Simulation summary

[DFT-PBEsol] NbNi2 (space group Fd-3m): E_f = -0.2 eV atom⁻¹
[PET-OMAD-S (machine-learned potential)] AuLiS (space group Cmcm): E_f = -0.6 eV atom⁻¹
[DFT (LDA)] Na2BeGeP2 (space group P3m1): E_f = -0.4 eV atom⁻¹
[DFT-r2SCAN] Ag4CuNiSn2 (space group Pm): E_f = 0.1 eV atom⁻¹
[DFT-HSE06] Co3CuSn4 (space group P3m1) (remark: doubtful: it includes the strain energy of another functional's geometry): E_f = 0.3 eV atom⁻¹
[r2SCAN+D3(BJ)] Pd2AgCu3 (space group P4/mmm): E_f = -0.1 eV atom⁻¹
[vdW-DF3-opt2] RbMgAuTe2 (space group Cmme): E_f = -0.7 eV atom⁻¹
[MS-PBEl] Cu3AgZn2Si2Te8 (space group C2) (remark: doubtful: it includes the strain energy of another functional's geometry): E_f = -0.1 eV atom⁻¹